Computed values

aluminum nitride, V_N–Si_Al pair, q = +1, S = 1/2, approximate Cs symmetry by PBEsol on HSE06 geometries => N↑ − N↓ summed over all Al atoms 0.39 electrons, N↑ − N↓ summed over all N atoms 0.29 electrons, N↑ − N↓ summed over all Si atoms 0.32 electrons
alpha-Al2O3 [R-3c], Ni on Al's site, charge 0, spin 1/2, about C1 symmetry by r2SCAN on HSE06 geometries => N↑ − N↓ summed over all Al atoms 0.01 electrons, N↑ − N↓ summed over all Ni atoms 0.85 electrons, N↑ − N↓ summed over all O atoms 0.14 electrons
monoclinic HfO2 [P21/c], Al on Hf's site next to Al on Hf's site, charge -1, spin 1/2, about C1 symmetry by DD-PBE0 on HSE06 geometries (remark: this charge is never the stable one) => N↑ − N↓ summed over all Al atoms -0.01 electrons, N↑ − N↓ summed over all Hf atoms -0.01 electrons, N↑ − N↓ summed over all O atoms 1.02 electrons